DFT results

We ran r²SCAN+SOC on Au$_{6}$Zn$_{8}$Ga in R$\bar{3}$, No. 148 and found that its volume is 17.1 Å³ per atom.
We ran r²SCAN+rVV10 on Mn substituting for Cu in 2H-YCuO2 in P63/mmc (1 in 8) (remark: doubtful: it includes the strain energy of another functional's geometry) and found that its substitution energy is -0.49 eV.